1. ZnHgSi2P4 in No. 82: r²SCAN hole mass (harmonic mean over directions) 0.470 m_e
2. Al2Ga2P3Sb in No. 35: r2SCAN+SOC hole mass (harmonic mean over directions) 0.248 m_e
3. SrSn4S5 in Immm: vdW-DF2 hole mass (harmonic mean over directions) 0.198 m_e
4. B7P2As3Sb2 in No. 160: TASK hole mass (harmonic mean over directions) 0.253 m_e
5. NbTa3N4O4 in No. 8: r²SCAN (remark: doubtful) hole mass (harmonic mean over directions) 1.189 m_e
6. ZnCs2SiTe4 in No. 121: HLE17 hole mass (harmonic mean over directions) 0.842 m_e
7. InPdZrLi in No. 216: PBEsol hole mass (harmonic mean over directions) 0.678 m_e, shear modulus (Hill average) 64.37 GPa, Young's modulus (Hill average) 163.2 GPa, elastic constant C11 168.0 GPa, elastic constant C12 91.69 GPa
8. BaSrZnB2O6 in Cm: r2SCAN+D3(BJ) hole mass (harmonic mean over directions) 1.267 m_e
9. GaInNa2H4 in No. 38: LDA hole mass (harmonic mean over directions) 0.246 m_e
10. CdHgZn3S5 in R3m: PBEsol hole mass (harmonic mean over directions) 0.372 m_e
11. ScHfSbO6 in P312: PBEsol hole mass (harmonic mean over directions) 1.338 m_e, shear modulus (Hill average) 82.12 GPa, Young's modulus (Hill average) 211.6 GPa, elastic constant C11 317.2 GPa, elastic constant C12 147.1 GPa
12. ZnHgBe2S4 in No. 8: PBEsol hole mass (harmonic mean over directions) 0.480 m_e, shear modulus (Hill average) 35.25 GPa, Young's modulus (Hill average) 91.93 GPa, Poisson's ratio (Hill average) 0.304, longitudinal speed of sound in a polycrystal 5.121 km/s